compound & space group & method & remark & heat of formation [eV atom⁻¹] & measured \\
\hline
trigonal ordered HfS$_{0.25}$Se$_{1.75}$ & P3m1, #156 & optB88-vdW & doubtful: it includes the strain energy of another functional's geometry & -1.5 & - \\
Ti3Co2Cu & P-3m1 & MS1 & doubtful: it includes the strain energy of another functional's geometry & -0.4 & - \\
tetragonal RuCo$_{2}$Si$_{3}$ & P4/mmm, #123 & LDA & - & -0.6 & - \\
orthorhombic Sr$_{2}$CuAgF$_{8}$ & Fmmm, #69 & r²SCAN+D3(BJ) & doubtful: it includes the strain energy of another functional's geometry & -2.9 & - \\
Sn3Se4Te2 & P-3m1 & r²SCAN & doubtful: it includes the strain energy of another functional's geometry & -0.3 & - \\
tetragonal Cr$_{4}$In & I4/m, #87 & PBEsol & - & 0.3 & - \\
orthorhombic Ba2Ir2CoRhB4 & No. 21 & HSE06 & - & -0.5 & - \\
orthorhombic La$_{2}$AuSi & Pmmm, #47 & PBEsol & - & -0.7 & - \\
Ba3CaSbTe2Cl & Immm & PET-MAD-S 1.6 (machine-learned potential) & - & -2.0 & - \\
Sc4NiPt3Sb4 & P-43m & LDA & - & -1.2 & - \\
tetragonal MgHfSb & P4/nmm, #129 & r²SCAN & - & -0.5 & - \\
trigonal CaScCu$_{2}$Ge$_{2}$ & P$\bar{3}$m1, #164 & HSE06 & - & -0.6 & - \\
rhombohedral RhNiSi$_{4}$ & R$\bar{3}$m, #166 & r²SCAN & - & -0.4 & - \\
rhombohedral BSiAsN$_{4}$ & R3, #146 & AM05 & doubtful: it includes the strain energy of another functional's geometry & -0.4 & - \\
orthorhombic Ba$_{2}$TaVN$_{6}$ & Amm2, #38 & BEEF-vdW & - & -0.8 & - \\
Hf2TaV3C4 & C2 & PBEsol & doubtful: it relaxed to a cell whose proportions differ from the given one's by over 8% & -0.7 & - \\
monoclinic BaSrTeBr$_{2}$ & P2/m, #10 & rVV10 & - & -2.2 & - \\
cotunnite-type CaH$_{2}$ & Pnma, #62 & PBEsol+D3 & - & -0.8 & formation enthalpy = -45.1 kcal/mol (orthorhombic, C29 type) \\
trigonal TiHf$_{3}$S$_{5}$Se$_{3}$ & P3m1, #156 & rVV10 & - & -1.5 & - \\
rhombohedral CaMgPt$_{2}$O$_{6}$ & R3, #146 & r²SCAN & - & -1.6 & - \\
In5P3Sb2 & I-4m2 & PET-OMat-S (machine-learned potential) & - & -0.1 & - \\
hexagonal BaRh$_{2}$Ga$_{3}$ & P6/mmm, #191 & r²SCAN & - & -0.6 & - \\
Gd3TiO & P-4m2 & PBEsol & doubtful & -1.1 & - \\
trigonal Zr$_{3}$S$_{2}$Se$_{4}$ & P$\bar{3}$m1, #164 & TM & doubtful: it includes the strain energy of another functional's geometry & -1.5 & - \\
trigonal MoTi$_{5}$C$_{4}$Si$_{2}$ & P3m1, #156 & SevenNet-l3i5 (machine-learned potential) & - & -0.8 & - \\
hexagonal SrHOBr & P6$_{3}$mc, #186 & vdW-DF2 & - & -2.3 & - \\
monoclinic AgZn$_{2}$AlSeS$_{3}$ & Cm, #8 & PBEsol & - & -0.7 & - \\
tetragonal RhCuAl$_{2}$ & P4/mmm, #123 & HSE06 & doubtful: it includes the strain energy of another functional's geometry & -0.8 & - \\
Ba3Ga4O9 & R-3m & r²SCAN & - & -2.4 & - \\
cubic NbCuCo$_{4}$ & F$\bar{4}$3m, #216 & PET-OMat-S (machine-learned potential) & - & 0.0 & - \\
tetragonal Sc$_{8}$SiC$_{5}$ & I$\bar{4}$, #82 & LDA & doubtful: it includes the strain energy of another functional's geometry & -0.5 & - \\
tetragonal YGa$_{2}$AlN$_{4}$ & I$\bar{4}$, #82 & RPA@r²SCAN & - & -1.0 & - \\